First-principles data

formula & symmetry & case & functional & remark & result \\
\hline
m-HfO$_2$ & - & $\mathrm{Fe_{Hf}}$, charge +1, spin 5/2, about C1 symmetry, nucleus: O with 1 Fe at 1.98 Å and 3 Hf at 2.18 to 2.46 Å, 1.98 Å from the atom with the most spin & r2SCAN on HSE06 geometries & in a test radical the isotropic part was over 25% off the all-electron value & a$_{iso}$(¹⁷O) -4.71 MHz; anisotropic part b of the ¹⁷O hyperfine interaction (A∥ = a$_{iso}$ + 2b) 1.47 MHz \\
alpha-quartz SiO2 & P3221 & vacancy of O next to a vacancy of Si, charge +1, spin 1/2, about C1 symmetry, nucleus: O with 2 Si at 1.71 to 1.72 Å, part of the defect, 2.93 Å from the atom with the most spin & DD-PBE0 on HSE06 geometries & this charge is never the stable one & a$_{iso}$(¹⁷O) -0.40 MHz; anisotropic part b of the ¹⁷O hyperfine interaction (A∥ = a$_{iso}$ + 2b) -0.85 MHz; nuclear quadrupole coupling constant of ¹⁷O -8.09 MHz; Voronoi atomic spin population ρ 0.003 electrons \\